DFT results

compound  functional  Mo-O bond length of the adsorbed species [angstrom]
adsorbed MoO(C6H6) on Mo(111)  rev-vdW-DF2  1.98
MoOCl4* on Si-terminated Mo5Si3(110)  rev-vdW-DF2  2.04
MoOCl on Si-terminated hexagonal MoSi2(10-11)  rev-vdW-DF2  2.09